When InGa6N4As3 in No. 160 is calculated with PET-OMat-S (machine-learned potential), the formation energy per atom is -0.1 eV/atom. We ran SevenNet-0 (machine-learned potential) on Cu2CdHfSe4 in Ama2 and found that its transverse sound velocity vt of the polycrystalline aggregate is 1.375 km/s and its θD from the mean sound velocity is 157.8 K. When SnPtSe4 in No. 12 is calculated with revTPSS (remark: doubtful: it includes the strain energy of another functional's geometry), the formation energy per atom is -0.4 eV/atom. When CoAuCu4Sn6 in No. 164 (under 20 GPa) is calculated with PBEsol, the volume is 16 Å³ per atom. When a sheet of SnGeS2Se2 is calculated with r2SCAN, the electron affinity is 5.7 eV. When Ag2SbGaSe4 in Ama2 is calculated with PBEsol, the volume is 27 Å³ per atom. When Rb2CdPbTe4 in No. 132 is calculated with LDA (remark: doubtful: it includes the strain energy of another functional's geometry), the energy relative to the ordered I-42m structure is 27.38 meV per atom. We ran r2SCAN on Ga3B3As4Bi2 in No. 156 and found that its volumetric mass density is 6.441 g/cm^3, its average nearest-neighbor distance ⟨dNN⟩ is 2.273 Å, its lattice parameter a is 3.870 Å, its unit-cell parameter c is 19.07 Å and its avg. 1NN shell distance (Bi site) is 2.381 Å.